unsupported 6-cation-layer (010) slab cleaved from ferroelectric o-ZrO2 (Pca21), polar axis: c, surface substitution: one O by 2 Cl, substitutions per face: 1, cell area: 27 Å²
functional: r2SCAN+rVV10
remark: not checked against measurements
mean cation–anion bond length in cation layer 1 (numbered from the surface, average of the two faces): 2.220 Å
mean cation–anion bond length in cation layer 2 (numbered from the surface, average of the two faces): 2.150 Å
mean cation–anion bond length in cation layer 3 (numbered from the surface, average of the two faces): 2.150 Å

free-standing (100) slab of nonpolar orthorhombic (Pbcn) HfO2 with 6 cation layers, planes indexed using lattice constants 4.9, 5.7, 5.2 Å, after adsorption of 1 HF on each face of the 30 Å² cell
functional: r2SCAN+rVV10
remark: not checked against measurements
mean cation–anion bond length in cation layer 1 (numbered from the surface, average of the two faces): 2.036 Å
mean cation–anion bond length in cation layer 2 (numbered from the surface, average of the two faces): 2.079 Å
mean cation–anion bond length in cation layer 3 (numbered from the surface, average of the two faces): 2.081 Å

free-standing (-111) slab of monoclinic (P21/c) Hf0.5Zr0.5O2 with 8 cation layers, alternating Hf/Zr layers, coverage of 4 H2O per 44 Å² surface cell on each side
functional: r2SCAN+rVV10
remark: not checked against measurements; some molecules are loosely bound and turn easily; sensitive to the arrangement of H
avg. bond length (cation layer no. 1 from the higher-vacuum-level surface): 2.143 Å
avg. bond length (cation layer no. 2 from the higher-vacuum-level surface): 2.134 Å
avg. bond length (cation layer no. 3 from the higher-vacuum-level surface): 2.134 Å
avg. bond length (cation layer no. 4 from the higher-vacuum-level surface): 2.134 Å
avg. bond length (cation layer no. 5 from the higher-vacuum-level surface): 2.134 Å
avg. bond length (cation layer no. 6 from the higher-vacuum-level surface): 2.134 Å

unsupported (001) nanosheet of 6 cation layers taken from the θ polymorph of Al2O3 (C2/m), indexed on a 11.8 × 2.9 × 5.6 Å cell, 2×1 cell, with 1 × (O added as a peroxide) on each face per 34 Å² cell
functional: r2SCAN+rVV10
remark: not checked against measurements
mean cation–anion bond length in cation layer 1 (numbered from the surface, average of the two faces): 1.874 Å
mean cation–anion bond length in cation layer 2 (numbered from the surface, average of the two faces): 1.850 Å
mean cation–anion bond length in cation layer 3 (numbered from the surface, average of the two faces): 1.849 Å